formula, symmetry, case, functional, density of states within about 0.4 eV of the Fermi level [states/eV per atom]
La2BiTe, I41/amd, "neutral Bi-on-Te antisite, 32-atom cell", HSE, 0.357
SrZnGa2Sn, Imm2, "neutral Sn interstitial, 25-atom cell", OFR2, 0.312